DFT results

Compound  Space group  Case  Method  MLIP-BTE ⟨κ_l⟩ at 300 K with one element assigned a different mass [W/(m·K)]  κ_L along the highest-κ_L direction with one element's mass modified (BTE, MLIP, 300 K) [W/(m·K)]  Smallest principal value of the MLIP-based BTE lattice thermal conductivity tensor at 300 K with the mass of one element artificially altered [W/(m·K)]  κ_L,max/κ_L,min at 300 K with the mass of one element altered (MLIP, BTE)  Mean lattice thermal conductivity κ_l at 300 K from Boltzmann transport using an ML potential, with all elements monoisotopic and one assigned a different mass [W/(m·K)]  Mean frequency-normalised phonon broadening at 300 K from Boltzmann transport using an ML force field with one element's atomic mass artificially changed [%]
trigonal HfMo3O8  P3m1  temperature: 300, mass of: Hf, mass: 47.9  Boltzmann equation in PET-MAD, on a structure that the potential relaxed and DFT didn't, with Hf's mass set to 47.9  14.27  16.05  10.72  1.50  14.65  1.15